First-principles data

Calculations on an O atom (bonded to 3 In and 1 Ga; 3.67 Å from the defect) at an O vacancy with one H 2.1 Å away (charge -1; as H on metal; the missing O was bonded to 3 In and 1 Zn; the metals nearest to the vacant site are Zn at 1.7 Å, In at 1.7 Å, In at 2.1 Å, In at 2.6 Å and Zn at 3.6 Å) in a-InGaZnO (In:Ga:Zn = 2:1:2) with LAK on r2SCAN geometries (remark: such values missed their lab check; a learned potential made the glass; it may ionize in a larger cell; metals trap two of the electrons, and in HSE06 such forms are almost never as stable as charge +1) yield a ¹⁷O C_Q of -1.77 MHz.

With LC-ωPBE-D3(BJ)/SMD//B3LYP-D4, we obtain for Si-C bond cleavage of the Si(OH)3-CH2F cluster by molecular HF in aqueous solution (pristine or plasma-exposed low-k film model) (3 further explicit waters, etchant at 1 mol/L, associative path) (remark: this method missed its lab check) a Gibbs free energy of association of the separated reactants into the reactant complex at 25 °C of 16.9 kJ mol⁻¹, a Gibbs free energy of the first transition state (Si-F bond formation and H transfer) relative to the separated reactants at 25 °C of 59.3 kJ mol⁻¹, a Gibbs free energy of the intermediate (adduct) relative to the separated reactants at 25 °C of 32.4 kJ mol⁻¹, a G(TS2) − ΣG(isolated reactants) for Si–C bond breaking with H transfer at 25 °C of 156.9 kJ mol⁻¹ and a relative Gibbs energy of the post-reaction complex (25 °C, separated reactants as zero) of -102.4 kJ mol⁻¹.

Calculations on the hydrolysis of the Si–O bond of Si(CH3)(OH)2-OSiH3 (a low-k organosilicate cluster model) in aqueous solution (2 further explicit waters, in pure water, associative path) with ωB97M-V/SMD//B3LYP-D4 (remark: this method missed its lab check) yield a ΔEel(separated reactants → product complex) of -28.7 kJ mol⁻¹.

With HSE, we obtain for the silicon-silicon pair (Si_Hf–Si_Hf) in hafnon (HfSiO4) (charge +3, spin 3/2, about C1 symmetry, nucleus: Hf with 8 O at 2.04 to 2.33 Å, 4.05 Å from the atom with the most spin) a Voronoi spin population of the atom of -0.019 electrons, a s-orbital spin population in the atom's PAW sphere of -0.001 electrons, an integrated p spin density inside the atomic PAW sphere of -0.001 electrons and a d-projected spin magnetization within the atom's PAW sphere of -0.018 electrons.

With rev-vdW-DF2, we obtain for the reaction Ir(C2H4)2(Cp)* → Ir(cyclo[CCHCHCHCH])(C2H4)2* + H* on Ir(211) precovered with 7.7 O per nm² (1.82 nm² cell) (remark: this method missed its lab check on clean surfaces' barriers; it binds differently on the clean surface) a ΔΔE_TS (covered − clean, each vs. gas phase) of 2.69 eV.

Calculations on chd adsorbed on Rh(111) precovered with 1.9 (EtCp) per nm² (1.57 nm² cell, chd: 1,3-cyclohexadiene) with rev-vdW-DF2 yield a minimum adsorbate–surface C–Rh distance of 2.11 Å and a maximum C–C bond distance in the adsorbate of 1.53 Å.

Calculations on an In atom (neighbours O at 2.09, 2.19, 2.20 and 2.34 Å; H at 2.02 Å; nearest metal Ga at 3.07 Å; 2.02 Å from the defect) with the most spin in its sphere at an O vacancy with one H 4.1 Å away (charge 0; as H on metal; the missing O was bonded to 1 In, 1 Ga and 1 Zn; the metals nearest to the vacant site are In at 2.2 Å, Zn at 2.3 Å, In at 2.5 Å, Zn at 2.5 Å and Zn at 3.2 Å) in a-InGaZnO4 model prepared by cooling at 3 K/ps with LAK on r2SCAN geometries (remark: not checked against measurements; a learned potential made the glass; the structure isn't a minimum in HSE06; it may ionize in a larger cell; the isotropic part lacks core polarization; this form is never the stable one in HSE06) yield a ¹¹⁵In hyperfine tensor average (Axx + Ayy + Azz)/3 of 2210 MHz, a weakest principal hyperfine coupling to the indium-115 nucleus of 2151 MHz, a principal value of A(¹¹⁵In) with the second-largest magnitude of 2154 MHz and a principal value of A(¹¹⁵In) with the largest magnitude of 2324 MHz.

Calculations on an O atom (bonded to 4 In at 2.05 to 2.20 Å) in amorphous indium zinc oxide with an atomic In:Zn ratio of 5:1 (defect-free, quenched sample 5) with HSE06 on r2SCAN geometries (remark: such values missed their lab check; a learned potential made the glass) yield a ¹⁷O C_Q of 2.87 MHz.

With rev-vdW-DF2 on r2SCAN+rVV10 geometries, we obtain for the reaction Si-H + NH3 → Si-NH2 + H2 of one molecule with one Si-H bond in silicon-rich hydrogenated amorphous silicon nitride (SiN:H) with 13% H (modelled as Si52N56H16) (at one 1.48 Å bond picked as typical, with the attacked Si bonded to H at 1.48, N at 1.75, N at 1.76 and Si at 2.25 Å, and the leaving H to 1 Si) (remark: the same calculation in r2SCAN+rVV10 missed its lab check on reaction energies; the glass is a bond-switching model) an energy change on reaction (starting from the free gas and the empty glass, by-product lost to the gas phase, negative if energetically favoured) of -0.19 eV.

With LAK on r2SCAN geometries, we obtain for a Ga atom (bonded to 5 O; 2.11 Å from the defect) at an O vacancy (charge +2; the missing O was bonded to 2 In and 1 Ga; nearest metals Ga at 2.1 Å, In at 2.2 Å, In at 2.4 Å, Ga at 2.9 Å and Ga at 3.4 Å) in amorphous indium gallium oxide with an atomic In:Ga ratio of 1:2 (remark: such values missed their lab check; a learned potential made the glass; the sign means little, as η is near 1) a ⁷¹Ga NMR quadrupolar coupling parameter C_Q of 7.0 MHz.

With r2SCAN on HSE06 geometries, we obtain for the scandium-zirconium pair (Sc_Al–Zr_Al) in 2H-AlN (charge 0, spin 1/2, about C1 symmetry, nucleus: Zr with 4 N at 2.04 to 2.12 Å, part of the defect and with the most spin) (remark: hardly checked against measurements for such a metal; the orbital term is left out, and may be large; the isotropic part lacks core polarization; in a test radical the isotropic part was over 25% off the all-electron value) a ⁹¹Zr anisotropic hyperfine coupling constant b (A∥ = a + 2b) of -26.1 MHz.

With r2SCAN on HSE06 geometries, we obtain for the nitrogen-tantalum pair (N_O–Ta_Zr) in monoclinic ZrO2 (charge -1, spin 1/2, on the O site with 4 Zr at a mean 2.21 Å, about C1 symmetry, nucleus: Zr with 6 O at 2.07 to 2.32 Å and 1 N at 2.19 Å, 3.26 Å from the atom with the most spin) a Voronoi spin population of the atom of 0.067 electrons.

With HSE, we obtain for (Zn, W)-codoped t-ZrO2 (P42/nmc) with dopants on 6.25% and 6.25% of cation sites, respectively (stress-free, one quasi-random Zr28Zn2W2O64 cell) (remark: the same calculation in r2SCAN+rVV10 missed its lab check; the tetragonal cell is distorted, and is tetragonal only on average) a mean strain-clamped static permittivity, electronic plus ionic of 45.4, a smallest principal value of εr^S (static) of 19.8, a second-largest principal static permittivity at constant strain of 46.5 and a highest principal static k value at fixed strain of 69.9.

With HSE, we obtain for interstitial H near the interface of Si3N4 on Si(111) (5.8 Å into the Si from interface 1, bonded to 2 Si at charge +1, bonded to 1 Si at charge -1) (remark: one site in one model; this method missed its lab check) a defect effective U parameter centered on charge state 0 of -0.14 eV.

With GGA-PBEsol, we obtain for randomly placed Y vacancies in Al3Y (P63/mmc) (6.2 per 100 lattice sites, or 25% of the Y sites) (remark: a cell changed shape, which a film might not allow) a ρ_calc of 3.36 g/cm^3 and a volume change relative to the perfect crystal with the same number of lattice sites (uncertainty at least 0.5 percentage points) of -5.0 %.

With PBEsol ΔSCF on r2SCAN geometries, we obtain for the lanthanum-hydrogen pair (La_Zr–H_i) in ZrSiO4 (#141) (charge 0, atom: O with 1 H at 0.99 Å, 1 Si at 1.70 Å, 1 Zr at 2.37 Å and 1 La at 2.59 Å, 1.0 Å from the defect) (remark: such values missed their lab check) an EB(O 1s) − EB(O 1s, perfect crystal) of 2.19 eV.